According to r²SCAN+rVV10, Ba2OBr2 [#72] has a V/N of 30.9 Å3/atom. At the r²SCAN+rVV10 level, PdIBr [#14] shows a V/N of 28.8 Å3/atom.